DFT results

According to PBE+D3(BJ), a sheet of α-titanium trichloride (1-layer) has a workfunction of 5.21 eV.